Q: What does r²SCAN+rVV10 give for cubic LiBeSb in F-43m?
A: The calculated bandgap energy is 1.26 eV.

Task: estimate the HSE06 result for bromapatite (Ca5(PO4)3Br).
Answer: calculated lowest direct bandgap 6.10 eV, calculated fundamental gap including spin–orbit effects 6.08 eV, mass density 3.33 g/cm^3 and energy relative to competing phases -12 meV atom⁻¹
In experiments on it, the density is 3.376 g/cm³ (apatite, X-ray density, from lattice parameters).

Q: What does r²SCAN+rVV10 give for a (211)-oriented zinc blende InBi surface?
A: The surface energy per unit area is 0.51 J m⁻².

Q: What does RPBE give for a (101)-oriented tetragonal Na4Bi2S surface in I4/mmm (remark: relaxed again to a volume 9% larger than its try's)?
A: The O adsorption energy (RPBE) is -0.03 eV, the RPBE adsorption energy of CO is -0.14 eV and the relative adsorption energy E_ad(O) − E_ad(CO) at the RPBE level is 0.12 eV.

Task: estimate the r2SCAN result for rhombohedral Li3Ca9Nd3Mg34Zn9 in R3m.
Answer: E_form -0.13 eV atom⁻¹

Q: What does r2SCAN give for monoclinic AuHf8C4PBr7 in Cm?
A: The G is 21 GPa and the elastic modulus is 57 GPa.

Q: What does r2SCAN give for orthorhombic La2Hg5Sn3 in Cmmm?
A: The mass density is 10.33 g/cm^3, the energy relative to competing phases is 19 meV atom⁻¹, the cohesive energy (E_coh) is 2.43 eV atom⁻¹ and the DOS at the Fermi level is 0.43 per eV per atom.

Q: What does r2SCAN give for triclinic Sc2Zr5GeS14 in P-1?
A: The K_0 is 37 GPa.

Task: estimate the r2SCAN result for orthorhombic Ba2Sc4Os2SnGe in Pmma.
Answer: E_form -0.67 eV atom⁻¹

Task: estimate the r2SCAN result for a neutral Cu vacancy in Cu3AgBe4 in P4/mmm.
Answer: change in total supercell magnetisation on introducing a vacancy 0.00 μ_B

Task: estimate the r2SCAN result for cubic Ag3Zn in Pm-3m.
Answer: E_form -0.01 eV atom⁻¹

Q: What does r²SCAN+rVV10 give for trigonal Zr4NbMo12SbO48 in P3?
A: The E_form is -2.39 eV atom⁻¹.

Q: What does HSE06 give for Cu2ZnSiTe4 in Pmn21?
A: The calculated bandgap energy is 1.26 eV.
As measured, Cu2ZnSiTe4 (stannite, I-42m) has a band gap of 1.47 eV (300 K, direct).

Q: What does r2SCAN give for rhombohedral Cu4Hf7S16 in R-3m?
A: The K_0 is 78 GPa.

Q: What does HSE06, as a correction to r²SCAN+rVV10 give for a (100)-oriented monoclinic NaBiTiO4 surface in P2/c?
A: The IP_HSE06 is 5.67 eV and the EA (HSE06) is 2.13 eV.

Task: estimate the r²SCAN+U result for a neutral O vacancy in LiMn2(PO4)2·2H2O in P1 (O-rich).
Answer: E_f 3.03 eV

Q: What does PBEsol give for the (311) surface of MgPt3In5Te in Fmm2?
A: The surface energy per unit area is 0.84 J m⁻².

Q: What does r2SCAN give for hexagonal ScHfMo3C5 in P63mc?
A: The mass density is 8.67 g/cm^3, the energy relative to competing phases is 42 meV atom⁻¹, the cohesive energy (E_coh) is 6.96 eV atom⁻¹ and the DOS at the Fermi level is 0.57 per eV per atom.

Q: What does r²SCAN+rVV10 give for a (001)-oriented orthorhombic BaSrAg4Si2S8 surface in P222?
A: The surface energy per unit area is 0.53 J m⁻².

Task: estimate the r2SCAN result for α-HfW2O8.
Answer: mass density 5.81 g/cm^3, energy relative to competing phases 40 meV atom⁻¹ and cohesive energy (E_coh) 6.77 eV atom⁻¹

Q: What does the study of doping limits (r²SCAN+rVV10, against HSE06's band edges) give for InGaTe2 in Pnma?
A: The p-type doping limit above the VBM is -0.85 eV.

Task: estimate the r2SCAN result for orthorhombic LaVO4 in Pbcn.
Answer: mass density 5.05 g/cm^3, energy relative to competing phases 22 meV atom⁻¹ and cohesive energy (E_coh) 6.59 eV atom⁻¹

Task: estimate the r2SCAN result for orthorhombic CuTiRuO6 in Cmmm.
Answer: net spin moment 0.00 μ_B/atom

Q: What does HSE06 give for AsO in P3m1?
A: The calculated bandgap energy is 4.20 eV.